Simulation summary

Compound	System	Functional	Remark	Result
one extra H2O molecule (intact or dissociated into two OH groups) in amorphous In-Ga-Zn-O (In:Ga:Zn = 10:1:1)	mean over sites beside voids, Fermi level at the conduction band minimum, against water vapour	DD-PBE0	a learned potential made the glass; not checked against measurements, and a related check on crystals missed; without dispersion	formation energy (charge 0, as two hydroxyls) -1.22 eV; formation energy (charge 0, as a whole molecule) -0.49 eV
interstitial H near the interface of amorphous HfO2 on amorphous Al2O3	4.6 Å into the amorphous Al2O3 from interface 2, bonded to 1 O at charge +1, bonded to 2 Al at charge -1, Fermi level at the VBM of amorphous HfO2, against H2 molecules	r²SCAN	one site in one model; not checked against measurements	formation energy of the +1 charge state -1.97 eV; formation energy of the 0 charge state 2.36 eV; formation energy of the -1 charge state 3.94 eV
BH2* on F-precovered Ir(111), 7.8 F nm⁻²	A = 1.03 nm²	rev-vdW-DF2	this method missed its lab check on clean surfaces	ΔE_form (ref. BH3(g) and H2(g)) -2.27 eV; coverage-induced change in adsorption energy from the clean surface (positive if weaker) 0.01 eV
CHCHCO/Cu(111)	-	optB88-vdW//rev-vdW-DF2	the same calculation in rev-vdW-DF2 missed its lab check	formation energy relative to CH4(g), H2O(g) and H2(g) 5.15 eV
a Ge vacancy near the interface of SiO2 on Si0.75Ge0.25(001) strained to Si	2.1 Å into the Si0.75Ge0.25 from interface 1, at a site bonded to 1 Ge + 3 Si, Fermi level at the VBM of Si0.75Ge0.25, against Ge	r²SCAN	one site in one model; not converged with the cell's size; not checked against measurements	formation energy of the +2 charge state 2.74 eV
interstitial hydrogen in amorphous indium zinc oxide (In:Zn = 1:1)	site-averaged, EF at the CBM, relative to ½H2	HISS	a learned potential made the glass; not checked against measurements	energy required to form the defect in charge state +1 -0.73 eV
N on O's site in amorphous InGaZnO4 of low density (5.24 g/cm³)	mean over sites, Fermi level at the conduction band minimum, against ½N2 and ½O2	HSE	a learned potential made the glass; not checked against measurements, and a related check on crystals missed	energy required to form the defect in charge state +1 5.90 eV; energy required to form the defect in charge state -1 3.77 eV
adsorbed CN on Si-terminated NiSi2(111)	-	RPBE//rev-vdW-DF2	the same calculation in rev-vdW-DF2 missed its lab check	formation energy relative to CH4(g), NH3(g) and H2(g) 2.82 eV
F on O's site in amorphous In-Ga-Zn oxide (In:Ga:Zn = 2:1:3)	at an O site originally bonded to In at 2.15 Å, In at 2.18 Å, In at 2.22 Å, In at 2.28 Å, Fermi level at the conduction band minimum, against ½F2 and ½O2	r²SCAN	a learned potential made the glass; not checked against measurements; one site in one model; in a larger cell the conduction band may take its electrons; includes a lasting rearrangement of the glass	energy required to form the defect in charge state -1 1.04 eV
Cl on O's site in amorphous In-Ga oxide (In:Ga = 1:2)	at an O site originally bonded to Ga at 1.82 Å, In at 2.10 Å, In at 2.21 Å, Fermi level at the conduction band minimum, against ½Cl2 and ½O2	r²SCAN	a learned potential made the glass; not checked against measurements; one site in one model; includes a lasting rearrangement of the glass	energy required to form the defect in charge state -1 2.64 eV
TaCp(NH)(CO)2 adsorbed on N-terminated ε-TaN(10-11)	-	optB88-vdW//rev-vdW-DF2	the same calculation in rev-vdW-DF2 missed its lab check; some starts fell apart, so it may be short-lived	ΔEf (vs. Ta(s), CH4(g), H2O(g), NH3(g), H2(g)) 3.18 eV
cyclo[CH(SiI2)CHCHCHCH] adsorbed on Si-terminated tetragonal MoSi2(112)	-	r²SCAN+rVV10//rev-vdW-DF2	the same calculation in rev-vdW-DF2 missed its lab check; the surface itself rearranges	formation energy ΔEf with respect to gaseous HI, SiH4, CH4 and H2 2.51 eV
interstitial H near the interface of amorphous Al2O3 on amorphous SiO2	3.6 Å into the amorphous SiO2 from interface 2, bonded to 1 O at charge +1, bonded to 1 Si at charge -1, Fermi level at the VBM of amorphous Al2O3, against H2 molecules	HISS	one site in one model; a lower state of another sort isn't counted; not checked against measurements	formation energy of the 0 charge state 2.27 eV
H_i near the Si3N4/Al0.25Ga0.75N interface, both polar faces of Al0.25Ga0.75N	5.4 Å into the amorphous Si3N4 from interface 2, the N face, (000-1), of Al0.25Ga0.75N against Si3N4, bonded to 1 N at charge +1, bonded to 1 Si at charge -1, Fermi level at the VBM of Al0.25Ga0.75N, against H2 molecules	HISS	one site in one model; not checked against measurements	formation energy of the +1 charge state -3.75 eV
a-In2O3:O_i	at a site where it rests at charge 0 as a peroxide ion, with O bonded to In at 2.21 Å, In at 2.45 Å, In at 2.57 Å, and O bonded to In at 2.18 Å, In at 2.23 Å, Fermi level at the conduction band minimum, against ½O2	HSE	a learned potential made the glass; not checked against measurements, and a related check on crystals missed; a single hole may be bound too weakly; one site in one model; a lower form of another sort isn't counted	energy required to form the defect in charge state -1 0.47 eV
cyclic surface species [C(CHC)CCCHCH] on the Al termination of RuAl(100)	-	r²SCAN+rVV10//rev-vdW-DF2	the same calculation in rev-vdW-DF2 missed its lab check	ΔE_form (ref. CH4(g) and H2(g)) 10.60 eV